Calculations on a C dopant on an O site in ilmenite CdSnO3 (1 in 24) with OFR2 yield a total spin moment m_s of the cell of 1.999 μB and a maximum spin magnetic moment on a single atom of 0.757 μB.

Calculations on a neutral Cu interstitial in TaWSSe3 (P-3m1) (36-atom cell) with r2SCAN+rVV10 yield a DOS near E_F (about ±0.4 eV) of 0.365 states/eV per atom.

Calculations on the Cu2Sn3(0001) surface (P63/mmc) (6.3 Å film) with r²SCAN yield an avg. NN distance r_NN of 2.654 angstrom, a film thickness measured between the outermost atomic centers of 4.430 angstrom and a shortest interatomic distance of 2.552 angstrom.

Calculations on the (11-20) surface of TaFeGe (P63mc) (4.1 Å film) with HSE06 yield an electron work function of 4.2 eV.

With PBEsol, we obtain for a neutral missing Hf atom (site 2 of 2) in Hf4InTe8 (R-3m) (26-atom cell, from the pure elements) (remark: doubtful) an E_f of 3.8 eV.

Calculations on the Y2ZrIr3(10-10) surface (P63/mmc) (9.8 Å film) with HSEsol (remark: doubtful: it includes the strain energy of another functional's geometry) yield a specific surface energy of 2.1 J m-2.

Calculations on a neutral missing Al atom in Sc2Ga2Al (P4/mbm) (30-atom cell) with r2SCAN+SOC yield a DOS near E_F (about ±0.4 eV) of 0.478 states/eV per atom.

Calculations on ZrSn3Se8 (P2/m) with rev-vdW-DF2 yield a formation enthalpy of -0.5 eV/atom.

With MVS, we obtain for a neutral missing Nb atom in Nb2Cr (I4/mmm) (27-atom cell) a DOS near E_F (about ±0.4 eV) of 1.169 states/eV per atom.

With HISS, we obtain for the SbVO4(001) surface (P21/c) (7.7 Å film) (remark: not the ground state) a maximum spin magnetic moment on a single atom of 1.575 μB.

With r²SCAN, we obtain for the PtPd3Au2(110) surface (P4/mmm) (11.9 Å film) an avg. NN distance r_NN of 2.763 angstrom, a film thickness measured between the outermost atomic centers of 10.07 angstrom and a shortest interatomic distance of 2.687 angstrom.

Calculations on Sc substituting for Nb in 2H-NbSe2 (P63/mmc) (25% Sc) with optB88-vdW yield a DOS near E_F (about ±0.4 eV) of 0.784 states/eV per atom.

Calculations on Mo substituting for V (next to 8 V) in V7Co (Im-3m) (1 in 28) with BEEF-vdW yield a DOS near E_F (about ±0.4 eV) of 1.302 states/eV per atom.

With HISS, we obtain for an As dopant on a Se site (site 6 of 8) in TiVSn2Se8 (P1) (1 in 16) a total spin moment m_s of the cell of 3.202 μB and a maximum spin magnetic moment on a single atom of 1.914 μB.

Calculations on a neutral missing Si atom (5-fold site) in Ca2ScPt4Si3 (C222) (30-atom cell) with HSE06 yield a DOS near E_F (about ±0.4 eV) of 0.412 states/eV per atom.

With LDA, we obtain for Ge substituting for Al (6-fold site) in theta-Al2O3 (C2/m) (1 in 12) a total spin moment m_s of the cell of 0.998 μB and a maximum spin magnetic moment on a single atom of 0.586 μB.

With LDA, we obtain for the BiGaO3(010) surface (Pmc21) (5.9 Å film) (remark: doubtful: it includes the strain energy of another functional's geometry) a specific surface energy of 1.2 J m-2.

Calculations on the ScMn2Ga4(101) surface (I4/mmm) (11.9 Å film) with SOGGA yield a calculated band gap of 0.0 eV.

Calculations on neutral antisite Al on the Mg sublattice (next to 11 Al and 1 Mg) in Mg3Al13 (Amm2) (32-atom cell, Mg-rich) with AM05 (remark: doubtful: it includes the strain energy of another functional's geometry) yield an E_f of -0.1 eV.

Calculations on Mg2YAg (Cmcm) with HSE06 yield a DOS near E_F (about ±0.4 eV) of 0.515 states/eV per atom.

Calculations on the Hg3SSe2(010) surface (Cc) (12.8 Å film) with HSE06 yield an ionization energy of 5.8 eV.

Calculations on a Hg dopant on an Al site (3-fold site) in D011 NiAl3 (1 in 24) with HSE06 yield a substitution energy E_sub of 1.2 eV.

With r²SCAN, we obtain for YLuS3 (Cmcm) an electron effective mass m* of 0.56 m_e.

Calculations on an Au dopant on an Ag site in Heusler ScAg2In (1 in 16) with LDA yield a DOS near E_F (about ±0.4 eV) of 0.404 states/eV per atom.

Calculations on a Zn dopant on a Mg site in MgCe2Si2 (P4/mbm) (1 in 6) with SevenNet-l3i5 (machine-learned potential) yield a substitution energy E_sub of 0.2 eV.

With TASK, we obtain for the GaAlP2(001) surface (P2/m) (19.4 Å film) an ionization energy of 4.8 eV.

With r2SCAN+rVV10, we obtain for CdCr2SnO6 (R3) a maximum spin magnetic moment on a single atom of 2.888 μB.

With r²SCAN, we obtain for a (0001)-oriented slab of CrAl3 (about 9 Å thick, with In for the outermost Al) a DOS near E_F (about ±0.2 eV) of 0.473 states/eV per atom, a degree of spin polarisation around E_F of -7.19 % and a maximum spin magnetic moment on a single atom of 3.326 μB.

Calculations on a neutral Al vacancy (site 1 of 2) in GaAl4Se7 (Pmn21) (24-atom cell, from the pure elements) with OFR2 (remark: doubtful: it includes the strain energy of another functional's geometry) yield an E_f of 3.0 eV.

With PBEsol, we obtain for the SrCaHgP2(110) surface (Cmc21) (12.3 Å film) an electron affinity (EA) of 2.3 eV.

With r²SCAN, we obtain for Sr2CrNbO6 (C2/m) (remark: not the ground state) a unit-cell edge length a of 9.647 angstrom, a lattice parameter b of 5.568 angstrom and a c lattice constant of 5.588 angstrom.

With r²SCAN, we obtain for an Al dopant on a Si site in HfSiO4 (I41/amd) (16.7% Al) a total spin moment m_s of the cell of 0.919 μB and a maximum spin magnetic moment on a single atom of 0.115 μB.